Formula, Case, Functional, Remark, Isotropic ¹⁷O hyperfine coupling a [MHz], Axial ¹⁷O hyperfine coupling b (A∥ = a + 2b) [MHz]
baddeleyite-type hafnium(IV) oxide, "palladium incorporated on the hafnium sublattice, charge +2, spin 1, about C1 symmetry, nucleus: O with 3 Hf at 2.16 to 2.22 Å, 2.61 Å from the atom with the most spin", r2SCAN on HSE06 geometries, in a test radical the isotropic part was over 25% off the all-electron value, -44.2, -54.4